Q: What does transition-state theory on r²SCAN-D4//PBE0-D3(BJ) give for the gas-phase reaction SbMe3 + NH3 → SbMe2(NH2) + CH4 (remark: not checked against measurements; the barrier from the reactants' complex may be much higher)?
A: The log10 of the pseudo-first-order rate coefficient (s⁻¹) at 200 °C under 100 Pa of the co-reactant is -16.5, the log10 of the pseudo-first-order rate coefficient (s⁻¹) at 300 °C under 100 Pa of the co-reactant is -13.1 and the log10 of the pseudo-first-order rate coefficient (s⁻¹) at 400 °C under 100 Pa of the co-reactant is -10.6.

Task: estimate the transition-state theory on ωB97M(2)//PBE0-D3(BJ) result for the gas-phase reaction Mg(EtCp)2 + NH3 → Mg(EtCp)(NH2) + EtCpH (remark: not checked against measurements; the saddle lies below the separated products; the barrier from the reactants' complex may be much higher).
Answer: log10 of the pseudo-first-order rate coefficient (s⁻¹) at 200 °C under 100 Pa of the co-reactant -5.5, log10 of the pseudo-first-order rate coefficient (s⁻¹) at 300 °C under 100 Pa of the co-reactant -4.0 and log10 of the pseudo-first-order rate coefficient (s⁻¹) at 400 °C under 100 Pa of the co-reactant -3.0

Task: estimate the transition-state theory on r²SCAN-D4//PBE0-D3(BJ) result for the gas-phase reaction HfMe4 + H2O → HfMe3(OH) + CH4 (remark: not checked against measurements; a structure keeps a stray imaginary mode; the reactants first form a complex; the barrier from the reactants' complex may be much higher).
Answer: log10 of the pseudo-first-order rate coefficient (s⁻¹) at 200 °C under 100 Pa of the co-reactant 4.6, log10 of the pseudo-first-order rate coefficient (s⁻¹) at 300 °C under 100 Pa of the co-reactant 4.3 and log10 of the pseudo-first-order rate coefficient (s⁻¹) at 400 °C under 100 Pa of the co-reactant 4.2

Task: estimate the transition-state theory on PBE0-D3(BJ)//ωB97M-V result for the gas-phase reaction Se(OtBu)2 + NH3 → Se(NH2)(OtBu) + tBuOH (remark: not checked against measurements; the barrier from the reactants' complex may be much higher).
Answer: log10 of the pseudo-first-order rate coefficient (s⁻¹) at 200 °C under 100 Pa of the co-reactant -13.4, log10 of the pseudo-first-order rate coefficient (s⁻¹) at 300 °C under 100 Pa of the co-reactant -10.7 and log10 of the pseudo-first-order rate coefficient (s⁻¹) at 400 °C under 100 Pa of the co-reactant -8.7

Task: estimate the transition-state theory on PBE0-D3(BJ) result for the gas-phase reaction VCp2 + NH3 → VCp(NH2) + CpH (remark: not checked against measurements; the saddle lies below the separated products; the barrier from the reactants' complex may be much higher).
Answer: log10 of the pseudo-first-order rate coefficient (s⁻¹) at 200 °C under 100 Pa of the co-reactant -12.9, log10 of the pseudo-first-order rate coefficient (s⁻¹) at 300 °C under 100 Pa of the co-reactant -10.0 and log10 of the pseudo-first-order rate coefficient (s⁻¹) at 400 °C under 100 Pa of the co-reactant -7.9

Task: estimate the transition-state theory on ωB97M(2)//ωB97M-V result for the gas-phase reaction In(NEtMe)3 + H2S → In(NEtMe)2(SH) + HNEtMe (remark: not checked against measurements; the reactants first form a complex; the barrier from the reactants' complex may be much higher).
Answer: log10 of the pseudo-first-order rate coefficient (s⁻¹) at 200 °C under 100 Pa of the co-reactant 4.6, log10 of the pseudo-first-order rate coefficient (s⁻¹) at 300 °C under 100 Pa of the co-reactant 4.0 and log10 of the pseudo-first-order rate coefficient (s⁻¹) at 400 °C under 100 Pa of the co-reactant 3.7

Task: estimate the transition-state theory on r²SCAN-D4//PBE0-D3(BJ) result for the gas-phase reaction B(NEtMe)3 + NH3 → B(NH2)(NEtMe)2 + HNEtMe (remark: not checked against measurements; the barrier from the reactants' complex may be much higher).
Answer: log10 of the pseudo-first-order rate coefficient (s⁻¹) at 200 °C under 100 Pa of the co-reactant -10.3, log10 of the pseudo-first-order rate coefficient (s⁻¹) at 300 °C under 100 Pa of the co-reactant -8.1 and log10 of the pseudo-first-order rate coefficient (s⁻¹) at 400 °C under 100 Pa of the co-reactant -6.5

Task: estimate the transition-state theory on ωB97M(2)//PBE0-D3(BJ) result for the gas-phase reaction TaBr5 + H2O → TaBr4(OH) + HBr (remark: not checked against measurements; the barrier from the reactants' complex may be much higher).
Answer: log10 of the pseudo-first-order rate coefficient (s⁻¹) at 200 °C under 100 Pa of the co-reactant 1.0, log10 of the pseudo-first-order rate coefficient (s⁻¹) at 300 °C under 100 Pa of the co-reactant 1.3 and log10 of the pseudo-first-order rate coefficient (s⁻¹) at 400 °C under 100 Pa of the co-reactant 1.5

Q: What does transition-state theory on ωB97M(2)//PBE0-D3(BJ) give for the gas-phase reaction RuCp2 + NH3 → RuCp(NH2) + CpH (remark: not checked against measurements; the saddle lies below the separated products; the barrier from the reactants' complex may be much higher)?
A: The log10 of the pseudo-first-order rate coefficient (s⁻¹) at 200 °C under 100 Pa of the co-reactant is -25.7, the log10 of the pseudo-first-order rate coefficient (s⁻¹) at 300 °C under 100 Pa of the co-reactant is -19.4 and the log10 of the pseudo-first-order rate coefficient (s⁻¹) at 400 °C under 100 Pa of the co-reactant is -15.3.

Task: estimate the transition-state theory on ωB97M(2)//PBE0-D3(BJ) result for the gas-phase reaction P(OMe)3 + NH3 → P(NH2)(OMe)2 + MeOH (remark: not checked against measurements; the barrier from the reactants' complex may be much higher).
Answer: log10 of the pseudo-first-order rate coefficient (s⁻¹) at 200 °C under 100 Pa of the co-reactant -20.4, log10 of the pseudo-first-order rate coefficient (s⁻¹) at 300 °C under 100 Pa of the co-reactant -16.5 and log10 of the pseudo-first-order rate coefficient (s⁻¹) at 400 °C under 100 Pa of the co-reactant -13.7

Task: estimate the transition-state theory on r²SCAN-D4//PBE0-D3(BJ) result for the gas-phase reaction TeF2 + H2O → TeF(OH) + HF (remark: not checked against measurements; the saddle lies below the separated products; the barrier from the reactants' complex may be much higher).
Answer: log10 of the pseudo-first-order rate coefficient (s⁻¹) at 200 °C under 100 Pa of the co-reactant 1.8, log10 of the pseudo-first-order rate coefficient (s⁻¹) at 300 °C under 100 Pa of the co-reactant 1.9 and log10 of the pseudo-first-order rate coefficient (s⁻¹) at 400 °C under 100 Pa of the co-reactant 2.0

Task: estimate the transition-state theory on PBE0-D3(BJ) result for the gas-phase reaction AlH3 + H2O → AlH2(OH) + H2 (remark: not checked against measurements; the reactants first form a complex; the barrier from the reactants' complex may be much higher).
Answer: log10 of the pseudo-first-order rate coefficient (s⁻¹) at 200 °C under 100 Pa of the co-reactant 6.8, log10 of the pseudo-first-order rate coefficient (s⁻¹) at 300 °C under 100 Pa of the co-reactant 6.2 and log10 of the pseudo-first-order rate coefficient (s⁻¹) at 400 °C under 100 Pa of the co-reactant 5.8

Task: estimate the transition-state theory on CCSD(T)//PBE0-D3(BJ) result for the gas-phase reaction MoEt6 + H2O → MoEt5(OH) + C2H6 (remark: not checked against measurements; the barrier from the reactants' complex may be much higher).
Answer: log10 of the pseudo-first-order rate coefficient (s⁻¹) at 200 °C under 100 Pa of the co-reactant -6.3, log10 of the pseudo-first-order rate coefficient (s⁻¹) at 300 °C under 100 Pa of the co-reactant -4.7 and log10 of the pseudo-first-order rate coefficient (s⁻¹) at 400 °C under 100 Pa of the co-reactant -3.7

Q: What does transition-state theory on PBE0-D3(BJ) give for the gas-phase reaction HfCl4 + NH3 → HfCl3(NH2) + HCl (remark: not checked against measurements; the saddle lies below the separated products; the barrier from the reactants' complex may be much higher)?
A: The log10 of the pseudo-first-order rate coefficient (s⁻¹) at 200 °C under 100 Pa of the co-reactant is -4.0, the log10 of the pseudo-first-order rate coefficient (s⁻¹) at 300 °C under 100 Pa of the co-reactant is -2.7 and the log10 of the pseudo-first-order rate coefficient (s⁻¹) at 400 °C under 100 Pa of the co-reactant is -1.8.

Q: What does transition-state theory on PBE0-D3(BJ) give for the gas-phase reaction TiBr4 + SiH4 → TiHBr3 + SiH3Br (remark: not checked against measurements)?
A: The log10 of the pseudo-first-order rate coefficient (s⁻¹) at 200 °C under 100 Pa of the co-reactant is -8.6, the log10 of the pseudo-first-order rate coefficient (s⁻¹) at 300 °C under 100 Pa of the co-reactant is -6.5 and the log10 of the pseudo-first-order rate coefficient (s⁻¹) at 400 °C under 100 Pa of the co-reactant is -5.0.

Q: What does transition-state theory on CCSD(T)//PBE0-D3(BJ) give for the gas-phase reaction TiMe4 + H2O → TiMe3(OH) + CH4 (remark: not checked against measurements; the barrier from the reactants' complex may be much higher)?
A: The log10 of the pseudo-first-order rate coefficient (s⁻¹) at 200 °C under 100 Pa of the co-reactant is 1.3, the log10 of the pseudo-first-order rate coefficient (s⁻¹) at 300 °C under 100 Pa of the co-reactant is 1.5 and the log10 of the pseudo-first-order rate coefficient (s⁻¹) at 400 °C under 100 Pa of the co-reactant is 1.8.

Task: estimate the transition-state theory on CCSD(T)//PBE0-D3(BJ) result for the gas-phase reaction MoOF4 + NH3 → MoOF3(NH2) + HF (remark: not checked against measurements; the barrier from the reactants' complex may be much higher).
Answer: log10 of the pseudo-first-order rate coefficient (s⁻¹) at 200 °C under 100 Pa of the co-reactant -5.4, log10 of the pseudo-first-order rate coefficient (s⁻¹) at 300 °C under 100 Pa of the co-reactant -4.0 and log10 of the pseudo-first-order rate coefficient (s⁻¹) at 400 °C under 100 Pa of the co-reactant -3.0

Task: estimate the transition-state theory on ωB97M(2)//PBE0-D3(BJ) result for the gas-phase reaction Nb(OEt)5 + NH3 → Nb(NH2)(OEt)4 + EtOH (remark: not checked against measurements; the saddle lies below the separated products; the barrier from the reactants' complex may be much higher).
Answer: log10 of the pseudo-first-order rate coefficient (s⁻¹) at 200 °C under 100 Pa of the co-reactant -0.8, log10 of the pseudo-first-order rate coefficient (s⁻¹) at 300 °C under 100 Pa of the co-reactant -0.3 and log10 of the pseudo-first-order rate coefficient (s⁻¹) at 400 °C under 100 Pa of the co-reactant 0.0

Q: What does transition-state theory on ωB97M-V//PBE0-D3(BJ) give for the gas-phase reaction SiH2(NMe2)2 + H2O → SiH(NMe2)2(OH) + H2 (remark: not checked against measurements; the barrier from the reactants' complex may be much higher)?
A: The log10 of the pseudo-first-order rate coefficient (s⁻¹) at 200 °C under 100 Pa of the co-reactant is -11.4, the log10 of the pseudo-first-order rate coefficient (s⁻¹) at 300 °C under 100 Pa of the co-reactant is -9.1 and the log10 of the pseudo-first-order rate coefficient (s⁻¹) at 400 °C under 100 Pa of the co-reactant is -7.4.

Task: estimate the transition-state theory on ωB97M-V//PBE0-D3(BJ) result for the gas-phase reaction SiH(NMe2)3 + H2O → Si(NMe2)3(OH) + H2 (remark: not checked against measurements; the barrier from the reactants' complex may be much higher).
Answer: log10 of the pseudo-first-order rate coefficient (s⁻¹) at 200 °C under 100 Pa of the co-reactant -14.1, log10 of the pseudo-first-order rate coefficient (s⁻¹) at 300 °C under 100 Pa of the co-reactant -11.3 and log10 of the pseudo-first-order rate coefficient (s⁻¹) at 400 °C under 100 Pa of the co-reactant -9.3

Task: estimate the transition-state theory on PBE0-D3(BJ) result for the gas-phase reaction SiH2(NEt2)2 + H2O → SiH(NEt2)2(OH) + H2 (remark: not checked against measurements; the barrier from the reactants' complex may be much higher).
Answer: log10 of the pseudo-first-order rate coefficient (s⁻¹) at 200 °C under 100 Pa of the co-reactant -10.7, log10 of the pseudo-first-order rate coefficient (s⁻¹) at 300 °C under 100 Pa of the co-reactant -8.6 and log10 of the pseudo-first-order rate coefficient (s⁻¹) at 400 °C under 100 Pa of the co-reactant -7.0

Task: estimate the transition-state theory on ωB97M(2)//PBE0-D3(BJ) result for the gas-phase reaction ZrBr4 + HF → ZrFBr3 + HBr (remark: not checked against measurements; the barrier from the reactants' complex may be much higher).
Answer: log10 of the pseudo-first-order rate coefficient (s⁻¹) at 200 °C under 100 Pa of the co-reactant 2.4, log10 of the pseudo-first-order rate coefficient (s⁻¹) at 300 °C under 100 Pa of the co-reactant 2.6 and log10 of the pseudo-first-order rate coefficient (s⁻¹) at 400 °C under 100 Pa of the co-reactant 2.8

Task: estimate the transition-state theory on ωB97M(2)//PBE0-D3(BJ) result for the gas-phase reaction Ir(MeCp)(chd) + H2 → IrH(chd) + MeCpH (chd: 1,3-cyclohexadiene) (remark: not checked against measurements; the saddle lies below the separated products; oxidative addition wasn't searched).
Answer: log10 of the pseudo-first-order rate coefficient (s⁻¹) at 200 °C under 100 Pa of the co-reactant -19.8, log10 of the pseudo-first-order rate coefficient (s⁻¹) at 300 °C under 100 Pa of the co-reactant -14.5 and log10 of the pseudo-first-order rate coefficient (s⁻¹) at 400 °C under 100 Pa of the co-reactant -10.8

Q: What does transition-state theory on ωB97M-V//PBE0-D3(BJ) give for the gas-phase reaction Ti(OMe)4 + NH3 → Ti(NH2)(OMe)3 + MeOH (remark: not checked against measurements; the saddle lies below the separated products; the barrier from the reactants' complex may be much higher)?
A: The log10 of the pseudo-first-order rate coefficient (s⁻¹) at 200 °C under 100 Pa of the co-reactant is -4.1, the log10 of the pseudo-first-order rate coefficient (s⁻¹) at 300 °C under 100 Pa of the co-reactant is -3.0 and the log10 of the pseudo-first-order rate coefficient (s⁻¹) at 400 °C under 100 Pa of the co-reactant is -2.1.

Task: estimate the transition-state theory on PBE0-D3(BJ) result for the gas-phase reaction WCl6 + HF → WFCl5 + HCl (remark: not checked against measurements; the barrier from the reactants' complex may be much higher).
Answer: log10 of the pseudo-first-order rate coefficient (s⁻¹) at 200 °C under 100 Pa of the co-reactant -6.5, log10 of the pseudo-first-order rate coefficient (s⁻¹) at 300 °C under 100 Pa of the co-reactant -4.8 and log10 of the pseudo-first-order rate coefficient (s⁻¹) at 400 °C under 100 Pa of the co-reactant -3.5

Task: estimate the transition-state theory on ωB97M(2)//PBE0-D3(BJ) result for the gas-phase reaction MoOF3 + NH3 → MoOF2(NH2) + HF (remark: not checked against measurements; the saddle lies below the separated products; the barrier from the reactants' complex may be much higher).
Answer: log10 of the pseudo-first-order rate coefficient (s⁻¹) at 200 °C under 100 Pa of the co-reactant 0.1, log10 of the pseudo-first-order rate coefficient (s⁻¹) at 300 °C under 100 Pa of the co-reactant 0.5 and log10 of the pseudo-first-order rate coefficient (s⁻¹) at 400 °C under 100 Pa of the co-reactant 0.9

Q: What does transition-state theory on PBE0-D3(BJ) give for the gas-phase reaction MoO2Cl2 + H2O → MoO2Cl(OH) + HCl (remark: not checked against measurements; the barrier from the reactants' complex may be much higher)?
A: The log10 of the pseudo-first-order rate coefficient (s⁻¹) at 200 °C under 100 Pa of the co-reactant is -2.5, the log10 of the pseudo-first-order rate coefficient (s⁻¹) at 300 °C under 100 Pa of the co-reactant is -1.5 and the log10 of the pseudo-first-order rate coefficient (s⁻¹) at 400 °C under 100 Pa of the co-reactant is -0.9.

Q: What does transition-state theory on ωB97M(2)//PBE0-D3(BJ) give for the gas-phase reaction SiMe3(OEt) + H2O → SiMe2(OH)(OEt) + CH4 (remark: not checked against measurements; the barrier from the reactants' complex may be much higher)?
A: The log10 of the pseudo-first-order rate coefficient (s⁻¹) at 200 °C under 100 Pa of the co-reactant is -18.8, the log10 of the pseudo-first-order rate coefficient (s⁻¹) at 300 °C under 100 Pa of the co-reactant is -15.1 and the log10 of the pseudo-first-order rate coefficient (s⁻¹) at 400 °C under 100 Pa of the co-reactant is -12.5.

Q: What does transition-state theory on ωB97M-V//PBE0-D3(BJ) give for the gas-phase reaction Cu(acac)2 + H2 → CuH(acac) + Hacac (acac: acetylacetonato) (remark: not checked against measurements; the saddle lies below the separated products; oxidative addition wasn't searched)?
A: The log10 of the pseudo-first-order rate coefficient (s⁻¹) at 200 °C under 100 Pa of the co-reactant is -10.0, the log10 of the pseudo-first-order rate coefficient (s⁻¹) at 300 °C under 100 Pa of the co-reactant is -7.4 and the log10 of the pseudo-first-order rate coefficient (s⁻¹) at 400 °C under 100 Pa of the co-reactant is -5.6.

Q: What does transition-state theory on ωB97M-V//PBE0-D3(BJ) give for the gas-phase reaction In(OMe)3 + NH3 → In(NH2)(OMe)2 + MeOH (remark: not checked against measurements; the saddle lies below the separated products; the reactants first form a complex; the barrier from the reactants' complex may be much higher; at the collision or kT/h limit)?
A: The log10 of the pseudo-first-order rate coefficient (s⁻¹) at 200 °C under 100 Pa of the co-reactant is 7.0.

Task: estimate the transition-state theory on PBE0-D3(BJ) result for the gas-phase reaction GaMe2(OiPr) + H2O → GaMe(OH)(OiPr) + CH4 (remark: not checked against measurements; the barrier from the reactants' complex may be much higher).
Answer: log10 of the pseudo-first-order rate coefficient (s⁻¹) at 200 °C under 100 Pa of the co-reactant -4.3, log10 of the pseudo-first-order rate coefficient (s⁻¹) at 300 °C under 100 Pa of the co-reactant -3.1 and log10 of the pseudo-first-order rate coefficient (s⁻¹) at 400 °C under 100 Pa of the co-reactant -2.3

Q: What does transition-state theory on ωB97M(2)//PBE0-D3(BJ) give for the gas-phase reaction Hf(NMe2)4 + NH3 → Hf(NH2)(NMe2)3 + HNMe2 (remark: not checked against measurements; the barrier from the reactants' complex may be much higher)?
A: The log10 of the pseudo-first-order rate coefficient (s⁻¹) at 200 °C under 100 Pa of the co-reactant is -0.1, the log10 of the pseudo-first-order rate coefficient (s⁻¹) at 300 °C under 100 Pa of the co-reactant is 0.3 and the log10 of the pseudo-first-order rate coefficient (s⁻¹) at 400 °C under 100 Pa of the co-reactant is 0.6.